Within DFT (PBE), Ti2CSi (No. 25) (under +0.8% of biaxial strain in the (001) plane (on the ordered crystal's own axes)) is found to have a DOS near EF (about ±0.4 eV) of 0.631 states/eV per atom.